DFT results

## bare TiN(100) surface versus an amorphous SiO2 surface with 4.1 OH per nm², initial uptake of Co(CO)3(NO) with no inhibitor, partial pressure of the precursor: 10 Pa
transition-state theory on rev-vdW-DF2//r2SCAN+rVV10 (no better than guessing on published processes) results
remark: this method missed its lab check on sticking probabilities; first steps on ideal surfaces, not a film's selectivity; one patch of a glass that a learned potential made; the slab has a lower form; this approach missed its lab check on selectivity; uptake on TiN(100) may be too high
decimal log of the ratio of uptake rates on TiN(100) and on SiO2 at 150 °C: 15.1
decimal log of the ratio of uptake rates on TiN(100) and on SiO2 at 250 °C: 12.9
decimal log of the ratio of uptake rates on TiN(100) and on SiO2 at 350 °C: 11.3